formula & case & theory & remark & integrated s spin density within the atom's PAW sphere [electrons] & atomic p spin population (PAW sphere) [electrons] & d-projected spin population within the atomic PAW sphere [electrons] \\
\hline
reduced-density amorphous InGaZnO$_{4}$ (ρ = 4.75 g cm⁻³) & In atom (neighbours O at 2.00, 2.07, 2.08, 2.21 and 2.22 Å; nearest metal Ga at 2.96 Å; 4.88 Å from the defect) at an O vacancy (charge +1; the missing O was bonded to 2 In and 1 Ga; nearest metals Ga at 1.9 Å, In at 2.0 Å, In at 2.5 Å, Ga at 3.3 Å and In at 3.7 Å) & LAK on r2SCAN geometries & a learned potential made the glass; this form is never the stable one in HSE06 & 0.001 & 0.002 & 0.001 \\